formula; symmetry; theory; formation energy from the elements [eV/atom]
Ca1 Mg3 O5 V1; R3m; DFT (r2SCAN); -2.8
Ni5 O6; C2/m; r²SCAN+U; -1.0
H6 Na1 Ta1 W1; F-43m; DFT (r2SCAN); 0.0
Nb1 V4 Zr1; F-43m; DFT (PBE); 0.0
As2 Fe4 Na1; P42/mnm; DFT (r2SCAN); -0.1
PbFeO2F; P4mm; DFT (PBE); -1.5
MgZnTe2; I-42d; r²SCAN+rVV10; -0.8
half-Heusler LiMgBi; -; hybrid DFT (HSE06); -0.4
Ge1 Ru2 Ti1; Fm-3m; DFT (r2SCAN); -0.8
K2 Mn2 O1 Se2; I4/mmm; r²SCAN+rVV10; -1.4
Cr1 Mn1 Na1 Te2; I-4m2; r²SCAN+rVV10; -0.6
Cr2(CN2)3; C2/m; DFT (PBE); 0.0